DFT results

Ga at the Si site near the SiO2-on-GaN polar-face interfaces, a-SiO2/GaN(0001) Ga-face, interface 1, 3.5 Å into the a-SiO2, site bonded to 4 O | hybrid DFT (HSE06) (remark: one site in one model; this method missed its lab check) | thermodynamic charge-state transition energy (0/-1) from the valence band top of GaN 0.53 eV | depth of the (0/-1) level below the GaN conduction band minimum 2.68 eV | defect level (0/-1) above EV of a-SiO2 1.59 eV | EC − Et (0/-1, a-SiO2) 5.89 eV
N vacancy with added H near the Al2SiO5/GaN(0001) interface, at a depth of 0.8 Å in GaN, measured from interface 2 between its N face (000-1) and Al2SiO5 | hybrid DFT (HSE06) (remark: one site in one model; a metastable level; includes a wider rearrangement of the stack; its depth differs with its charge; this method missed its lab check) | thermodynamic charge-state transition energy (+1/0) from the valence band top of GaN 1.66 eV